interstitial H in amorphous In-Ga-Zn oxide (In:Ga:Zn = 10:1:1) (177-atom sample no. 6) was studied in DFT (r2SCAN) (remark: a learned potential made the glass; not checked against measurements), where its all-O-site mean energy relative to the global minimum found, q = +1 equals 0.82 eV and its spread (standard deviation) of the site energies over all O sites, charge state +1 equals 0.38 eV.